First-principles data

We ran vdW-DF2 on SiMe3(NMe2) adsorbed on bare Cu(110) (coverage 0.93 per nm², intact) and found that its shortest bond length between an N atom of the adsorbate and an Cu atom of the surface is 2.37 Å.